compound, space group, case, theory, remark, ⟨ε_∞⟩, "n_avg (long-wavelength limit, mean over directions)"
Be2Si2P3As, C2, -, N12, doubtful, 9.293, 3.049
CdGa2Se2Te2, "C2, monoclinic", -, PBEsol, doubtful, 9.268, 3.044
ZnSeF, "C2, monoclinic", -, r2SCAN, -, 3.933, 1.983
HgGaAlSeTe3, P1, -, PBEsol, doubtful, 10.18, 3.191
CsBiSTe, "R3m, rhombohedral", -, PBEsol+D3(BJ), -, 9.821, 3.134
Mg4Zn2S4TeSe, "Cm, monoclinic", -, r2SCAN, -, 4.665, 2.160
BaCaAg2Te2F2, "P4mm, tetragonal", in the unit cell of BaSrAg2Te2F2, PBEsol, doubtful, 6.912, 2.629
K3Sc3Te5Se, "Cm, monoclinic", -, PBEsol, -, 8.259, 2.874